rev-vdW-DF2 gives Ru(Me-amd)2(CO)2 adsorbed on Al-terminated RuAl(100) precovered with 1.9 Me-amd per nm² (1.61 nm² cell, Me-amd: N,N'-dimethylacetamidinate) a d(N_ads–Al_surf), shortest of 1.98 angstrom, a d(O_ads–Al_surf), shortest of 2.01 angstrom, a d(C_ads–Al_surf), shortest of 2.05 angstrom, a maximum Ru–N bond distance in the adsorbate of 2.13 angstrom, a maximum C–N bond distance in the adsorbate of 1.46 angstrom and a longest C-C bond length in the adsorbate of 1.51 angstrom.